Computed values

1. Tl2WOCl5 (I4mm): r2SCAN+U+rVV10 per-atom electron population of the occupied Tl(6s) states 2.0, occupied Tl 6s band centre relative to the VBM -3.37 eV, per-atom electron population of the occupied Tl(6p) states 0.5, occupied Tl 6p band centre relative to the VBM -2.90 eV, per-atom electron population of the occupied W(5d) states 3.6, occupied W 5d band centre relative to the VBM -4.04 eV